Simulation summary

Compound; Symmetry; System; Method; Remark; Result
monoclinic gallia; -; point defect Bi_Ga, charge +1, spin 1/2, on the Ga site with 6 O at a mean 2.00 Å, about Cs symmetry, nucleus: Ga with 6 O at 1.91 to 2.12 Å, 3.16 Å from the atom with the most spin, mean of 2 alike; r²SCAN on HSE06 geometries; -; "⁶⁹Ga quadrupolar coupling constant CQ 4.46 MHz; net unpaired spin inside the atomic Voronoi polyhedron -0.001 electrons"
the transition state in the aqueous oxidation of the Si-H bond of Si(SiH3)3-H (a cluster model of silicon) by peracetic acid; -; "3 further explicit waters, etchant at 1 mol/L, one-step oxidation; at this point: Si-O forms, H-O forms, Si-H breaks, O-O breaks and H transfer"; ωB97M-V/SMD//B3LYP-D4; -; "Wiberg index of the scissile Si–H bond to the leaving group 0.66; IAO charge on the central Si atom 0.34 e; intrinsic atomic orbital (IAO) charge of the departing hydrogen -0.10 e; bond order (Wiberg) of the nascent Si–O bond 0.42"
ordered Hf₀.₅Zr₀.₅O₂; Pc, monoclinic; (W_Hf + Al_Zr) complex, polar orthorhombic phase, Hf and Zr in alternate (001) planes, charge -1, spin 1, about C1 symmetry, nucleus: Zr with 7 O at 2.04 to 2.28 Å, 3.46 Å from the atom with the most spin; HSE06; -; "net unpaired spin inside the atomic Voronoi polyhedron 0.005 electrons; integrated s spin density inside the atomic PAW sphere 0.002 electrons; d-orbital spin population in the atom's PAW sphere 0.003 electrons"
CH₃CH₂I* dissociation to C₂H₅* and I* on the Ru(0001) surface at a Cp precoverage of 1.9 nm⁻²; -; 1.59 nm² cell; optB88-vdW//rev-vdW-DF2; "the same calculation in rev-vdW-DF2 missed its lab check on clean surfaces' barriers; further bonds break past the saddle"; "transition-state energy relative to the adsorbed reactant 0.11 eV; reverse activation energy relative to the separately adsorbed products 1.40 eV"
In-Ga-Zn oxide (amorphous, 2:3:1 metal atomic ratio); -; O atom (bonded to 1 In and 2 Ga at 1.83 to 2.06 Å), defect-free, quenched sample 3; HSE06 on r²SCAN geometries; "such values missed their lab check; a learned potential made the glass"; ¹⁷O NMR quadrupolar coupling parameter C_Q 5.37 MHz
α-cristobalite SiO2(101) with 4.9 single silanols per nm²; -; "band of the bend of OH bonded to Si (mixed with the Si-O stretch of OH bonded to Si; motion of the slab's own bonds; 2 modes per cell) at the reacting site before the step O-H* + Mo(NtBu)2(NMe2)2 → O-Mo(NtBu)2(NMe2)* + HNMe2, 1.6 nm² cell"; PBEsol; "not checked against measurements; rough, from few k-points"; IIR per cell (in-plane, x + y) 190 km/mol
the reaction CH3OH* → CH3* + OH* on Mo(321) precovered with 10.8 F per nm²; -; 1.11 nm² cell; harmonic transition-state theory on rev-vdW-DF2; "this method missed its lab check on clean surfaces' barriers; a structure isn't fully relaxed"; "log10 of the rate constant of the forward reaction in s⁻¹ at 200 °C 5.1; log10 of the rate constant of the forward reaction in s⁻¹ at 300 °C 7.0; log10 of the rate constant of the forward reaction in s⁻¹ at 400 °C 8.4; log₁₀(k_−1/s⁻¹), reverse step, per site with θ = 1 for each reacting adsorbate, T = 300 °C -2.3; log10 of the reactive sticking probability at 300 °C, assuming no blocking by the layer -5.3"
wurtzite GaN; P63mc; Zn on Ga's site next to a vacancy of Ga, net spin 2 μB at charge -2 and 1 μB at charge -3, in a metastable form at charge -3; HISS + one-dimensional multiphonon theory with HSE06 coupling; "the pair isn't bound at some charges; such values missed their lab check badly, and real capture can be far faster"; electron trapping cross-section at 300 K, direct multiphonon mechanism, trap charge -2 before capture 1.1e-21 cm²
TaN; P-62m; Ar trapped at a vacancy of Ta, the lowest of the inequivalent Ta sites, Ar next to 3 N and 1 Ta, including the vacancy's formation, Ar taken from Ar gas, removed Ta referred to the pure element; r2SCAN; not checked against measurements; "heat of solution without zero-point correction 9.23 eV; ZPE-corrected solution energy 9.28 eV"
rutile TiO₂ codoped with 1 Dy_Ti and 1 Ta_Ti per 16 f.u.; -; lowest arrangement found, stress-free, space group Cm, the ideal rutile cell's axes a ≤ b, single domain at 0 K and fixed strain; r²SCAN+rVV10 with PBEsol's Born charges and ε∞; "this method missed its lab check; the rutile cell can't hold a distortion that may lower it; functionals disagree on how polar it is; the cell is polar, so this may be a frozen ferroelectric's response; undoped rutile TiO2 comes out much too soft"; "effective k value along b over ±1 MV/cm 238; field-induced polarization at 1 MV/cm along the b axis, for the stiffer field polarity 19.75 μC cm⁻²; stored energy density ∫E dP from 0 to 1 MV/cm along b, on the stiffer side of the P–E curve 7.96 J/cm³; ΔPb from 0 to 1 MV/cm (E ∥ b, softer sense) 22.27 μC cm⁻²; energy-storage density W at E = 1 MV/cm (E ∥ b, softer polarity) 9.00 J/cm³"
monoclinic ZrO2; P21/c; Os on Zr's site, charge +2, spin 1, about C1 symmetry, nucleus: Zr with 7 O at 2.04 to 2.27 Å, 3.46 Å from the atom with the most spin; DD-PBE0 on HSE06 geometries; not checked against measurements; CQ(⁹¹Zr) -28.1 MHz
amorphous In-Ga mixed oxide with a molar In-to-Ga ratio of 1:2; -; O atom (bonded to 1 In and 2 Ga at 1.88 to 2.26 Å), defect-free, quenched sample 7; HSE06 on r²SCAN geometries; "such values missed their lab check; a learned potential made the glass; the sign means little, as η is near 1"; ¹⁷O NMR quadrupolar coupling parameter C_Q -4.51 MHz
3C-carborundum; F-43m, cubic; (Hᵢ + P_Si) complex, 3C polytype, charge 0, C3v symmetry, local vibrational mode: the 2nd highest of 4 found about its light atoms; r2SCAN; the defect has a further local mode, which wasn't calculated; "deuterium isotopic shift Δν in the harmonic approximation (D substituted for the defect H) -346.6 cm⁻¹; ratio of harmonic wavenumbers before and after replacing the H atom in the defect with deuterium 1.333"
zinc-blende InP; F-43m; Cr on In's site, net spin 2 μB at charge +1 and 3 μB at charge 0; HISS; "may be a broken-symmetry spin state; such values missed their lab check"; "Franck–Condon relaxation energy in charge state +1 after a vertical transition from charge state 0 0.17 eV; electron–phonon coupling strength (Huang–Rhys factor) in charge state +1, from the geometry of charge state 0 10; effective vibrational quantum ħΩ at charge +1 along the generalized coordinate Q between charge states +1 and 0 15 meV; Franck–Condon relaxation energy in charge state 0 after a vertical transition from charge state +1 0.19 eV; electron–phonon coupling strength (Huang–Rhys factor) in charge state 0, from the geometry of charge state +1 11; effective vibrational quantum ħΩ at charge 0 along the generalized coordinate Q between charge states +1 and 0 16 meV"
In-Ga-Zn oxide (amorphous, 3:1:2 metal atomic ratio); -; "O atom (bonded to 1 In and 3 Zn; 2.91 Å from the defect) at an O vacancy holding one H (charge -1; as H on metal; the missing O was bonded to 1 In and 2 Zn; nearest metals Zn at 1.8 Å, Zn at 2.0 Å, In at 2.1 Å, In at 3.3 Å and Ga at 3.4 Å)"; r2SCAN; "not checked against measurements; a learned potential made the glass; it may ionize in a larger cell; metals trap two of the electrons, and in HSE06 such forms are almost never as stable as charge +1; without the cell's charged background, about 0.2 eV higher per unit of positive charge; with the core hole its sign may differ"; "initial-state ΔBE(O 1s) vs. the O mean in the defect-free film -0.51 eV; O 1s binding energy shift in the initial-state approximation, relative to the same atom without the defect 0.02 eV"
Si (Fd-3m) with Be on 0.781% of the Si sites (3.9×10²⁰ cm⁻³); -; periodic array of neutral dopants, at the undoped r2SCAN lattice, no spin-orbit coupling; HSE06 on r²SCAN geometries; not checked against measurements; "unfolded spectral weight at the Fermi wave vector kF 60 %; Be contribution to the band at the Fermi level 7.0 %; contribution of the replaced host atom to the band at the Fermi surface before doping 0.8 %"
thermal ALD of CoSi2 on Co/Si-terminated CoSi2(110) from Co(acac)3, then SiHCl3, then H2; -; doses: 10 Pa for 2 s then 100 Pa for 10 s then 100 Pa for 10 s, with 5 s purges, acac: acetylacetonate; a mean-field microkinetic model on optB88-vdW//rev-vdW-DF2 (worse than guessing on published processes); "this model missed its lab check; the model has no sink for the precursor's carbon, so any that stays limits growth; some by-products' volatility is assumed; saturation is unsure, as dense layers rebuild the surface; no growth of CoSi2, with solid C favoured; that may be false, as this functional puts deposition too far uphill"; "net Co GPC at 200 °C 0.00 atoms/nm²; net Si GPC at 200 °C 0.00 atoms/nm²"
V_Ge near the SiO₂/Si₀.₅Ge₀.₅(001) interface with Si₀.₅Ge₀.₅ coherently strained to Si; -; 9.1 Å into the Si0.5Ge0.5 from interface 2, at a site bonded to 2 Ge + 2 Si; r2SCAN; "one site in one model; one charge is only metastable; a nearby site is lower; a lower state of another sort isn't counted; not converged with the cell's size; the same calculation in HSE06 missed its lab check"; -2/-3 CTL relative to the Si₀.₅Ge₀.₅ VBM 0.77 eV
Ta(110) with a terrace Br coverage of 0.8 nm⁻²; -; etch step *Ta + *Br → TaBr(g) (the Ta is an adatom, and takes Br from the terrace), 1.23 nm² cell; r²SCAN+rVV10; "not checked against measurements; the open-shell product is less sure; the product is barely a minimum"; desorption energy of the product molecule 6.90 eV
hexagonal V₂AlC (vanadium aluminium carbide); P6₃/mmc, hexagonal; migration of the Mn interstitial; optB86b-vdW on r²SCAN geometries; -; magnetic moment of the manganese atom in the minimum-energy configuration 0.92 μ_B
monoclinic HfO₂(001) hydroxylated to 7.6 bridged OH groups/nm²; -; "Zr atom (in C9H17N2Zr; bonded to H, 2 N and 6 C, and to 3 O of the surface) of the adsorbed product of the step O-H* + ZrCp(NMe2)3 → O-Zr(C5H5)(NMe2)2* + HNMe2, coverage 0.95 per nm²"; r²SCAN ΔSCF on r²SCAN+rVV10 geometries; "its lab check passed, but had no case like this; its calibration, in a metal, may not carry over; the product may have lower forms; less sure for a transition metal in a compound"; Zr 3d5/2 binding energy (referenced to the vacuum level of the adsorbate-free surface, calibrated to one measured line) 186.48 eV
gas-phase ion-pair formation e⁻ + BCpMe2 → BCpMe⁺ + CH3⁻ + e⁻; -; -; CCSD(T)//ωB97X-D3(BJ); not checked against measurements; 0 K thermochemical limit for the reaction 8.58 eV
the sublimation Ga2(C12H26N2O2)2(Me)2(s) → Ga2(C12H26N2O2)2(Me)2(g) (C12H26N2O2 has SMILES CN(C)CCN(CC(C)(C)[O-])CC(C)(C)[O-]); -; molecular crystal, space group P21/c, 2 formula units per primitive cell, hypothetical packing copied from the Al analogue; rev-vdW-DF2; "this method missed its lab check on differences between like compounds; this functional's sublimation energies depend on the pseudopotentials"; "vibrationless sublimation energy Δ_subE at 0 K 180.4 kJ/mol; enthalpy of sublimation at 298 K, estimated as the static sublimation energy minus 2RT 175.5 kJ/mol; intermolecular cohesive energy (molecules fixed in their crystal conformation) 190.6 kJ/mol; molecular relaxation energy (gas-phase minimum minus isolated molecule at its crystal geometry) -10.1 kJ/mol"
wurtzite-phase Al₀.₆₇Sc₀.₃₃N(0001) layer between two molybdenum (110) contacts held at the same potential; -; 8 cation planes thick, ordered alloy with zigzag chains of the rarer cation, bcc Mo strained to fit the film, single domain, with Y in place of all the outermost cations at its top interface, at the top electrode; spin-polarized r²SCAN+rVV10 on geometries relaxed without spin; "the same calculation in r2SCAN+rVV10 missed its lab check; an interface reacted; carriers spilled into the film in r2SCAN+rVV10, so barriers and fields reflect a pinned band edge, not the interface; includes any change in the interface's bonding"; change in electron Schottky barrier height on polarization reversal (P away from minus toward the electrode) -2.15 eV
c-indium sesquioxide; -; (Zn_In + N_O) complex, charge +4, C1 symmetry, local vibrational mode: the 4th highest of 4 found about its light atoms, in a phonon gap; r2SCAN; the defect has a further local mode, which wasn't calculated; "kinetic energy distribution (KED) fraction for the more strongly contributing of 2 O atoms located 1.25 Å from the defect N 0.27; proportion of the vibrational mode's kinetic energy carried by an O neighbour 1.25 Å away from the N of the defect (lesser share of 2 such neighbours) 0.19; fraction of the mode's kinetic energy localized on the defect's N atom 0.12; mode kinetic energy fraction on the larger contributor of 2 nearby O atoms 0.07; normalised kinetic energy distribution (KED) weight of the O atom contributing less to the mode out of 2 nearby 0.06"
hydroxylated α-Al2O3(1-102), with 4.1 terminal OH and 4.1 bridging OH per nm², after replacing 5.8 OH per nm² by F; -; 1.22 nm² cell; RPBE//r²SCAN+rVV10; "a rebuilt layer, which a real surface needn't reach; the starting surface has a lower form"; vacuum level offset between the modified and unmodified surfaces (modified minus unmodified), referenced to the bulk-like region of the slab 0.98 eV
Cl on O's site in amorphous In-Ga-Zn oxide (In:Ga:Zn = 1:1:2); -; at an O site originally bonded to Zn at 1.94 Å, Zn at 2.00 Å, In at 2.12 Å, Ga at 2.14 Å; HSE06; "a learned potential made the glass; not checked against measurements; one site in one model; includes a lasting rearrangement of the glass"; "energy change on filling the oxygen vacancy from ½Cl₂ (charge 0 before and +1 after, Fermi level at the conduction band edge, negative if favourable) -1.91 eV; energy change on filling the oxygen vacancy from ½Cl₂ (charge +2 before and +1 after, Fermi level at the conduction band edge, negative if favourable) -3.08 eV"
MgO; Fm-3m; B on Mg's site next to Ga on Mg's site, in its lowest form at each charge; HSE06; not checked against measurements; "ΔE^f (q = 0, hydrostatic, ΔV/V0 = -1.5%) 220 meV; ΔE^f (q = 0, hydrostatic, ΔV/V0 = +1.5%) -221 meV; change in defect formation energy at -2% biaxial strain in the (001) plane, most favorable orientation, charge state 0 227 meV; change in defect formation energy at +2% biaxial strain in the (001) plane, most favorable orientation, charge state 0 -504 meV; formation energy at -1% strain under [110] uniaxial stress relative to the unstrained crystal, charge state 0, energetically most favourable orientation -37 meV; formation energy at +1% strain under [110] uniaxial stress relative to the unstrained crystal, charge state 0, energetically most favourable orientation -145 meV"
In-Ga-Zn oxide (amorphous, 2:1:3 metal atomic ratio); -; "Zn atom (bonded to 4 O; 3.55 Å from the defect) at interstitial H (charge -1; as H on metal; nearest metals In at 1.9 Å, In at 2.0 Å, In at 3.0 Å, Zn at 3.5 Å and Zn at 3.6 Å)"; r2SCAN; "not checked against measurements; a learned potential made the glass; usually not the lowest form at this charge; includes a lasting rearrangement of the glass; without the cell's charged background, about 0.2 eV higher per unit of positive charge; with the core hole its sign may differ"; "initial-state ΔBE(Zn 1s) vs. the Zn mean in the defect-free film -0.18 eV; Zn 1s binding energy shift in the initial-state approximation, relative to the same atom without the defect -0.01 eV"
an O vacancy near the interface of Al2O3 on In-terminated InP(001); -; 3.3 Å into the amorphous Al2O3 from interface 2, the lower cation-terminated (001) face of InP against Al2O3, at a site bonded to 3 Al; HISS; "one site in one model; a metastable level in HSE06; the same calculation in HSE06 missed its lab check"; +1/0 CTL relative to the InP VBM 1.26 eV
gas-phase dissociative ionization e⁻ + InCl2(hmds) → InCl(hmds)⁺ + Cl + 2 e⁻; -; hmds: bis(trimethylsilyl)amido; B2GP-PLYP-D3(BJ)//ωB97X-D3(BJ); not checked against measurements; 0 K thermochemical limit for the reaction 10.45 eV
clean (111) surface of rhodium; -; "band of the antisymmetric deformation of CH3 bonded to N (the lower in wavenumber of 2 such; 2 modes per cell) at the reacting site before the step NMe2* + H* → HNMe2 (earlier: HNMe2 dissociates at a bond to H), 1.0 nm² cell"; r²SCAN+rVV10; such values missed their lab check in r2SCAN+rVV10; "harmonic wavenumber of the lowest mode in the band 1377 cm⁻¹; harmonic vibrational frequency of the band's highest mode 1401 cm⁻¹"